{"formula": "YNi2Ge2", "sg": "I4/mmm", "xc": "r²SCAN", "computed band gap [eV]": 0.00}
{"formula": "NbPtCu4", "sg": "F-43m", "case": "+1.6% biaxial strain in the (110) plane, other dimensions held", "xc": "r²SCAN", "computed band gap [eV]": 0.00}
{"formula": "Al6Si5", "sg": "R-3c", "case": "-0.8% biaxial strain in the (0001) plane", "xc": "DD-RSH-CAM", "computed band gap [eV]": 0.67}
{"formula": "Zr2AgGa", "sg": "Fm-3m", "xc": "PBEsol", "computed band gap [eV]": 0.00}
{"formula": "MoZr3STe7", "sg": "P3m1", "xc": "HSE06", "computed band gap [eV]": 0.00}
{"formula": "ordered NbS1.5Se0.5", "sg": "Pm", "xc": "HSE06+D3(BJ)", "computed band gap [eV]": 0.00}
{"formula": "TiRh2Ga", "sg": "I4/mmm", "xc": "PBEsol+SOC", "computed band gap [eV]": 0.00}
{"formula": "CdI2-type stannic selenide", "case": "at 4 GPa", "xc": "HSE06+D3(BJ)", "computed band gap [eV]": 0.90, "experiment": "SnSe2 (P-3m1) at ambient pressure: band gap = 1.05 eV (approximate value)"}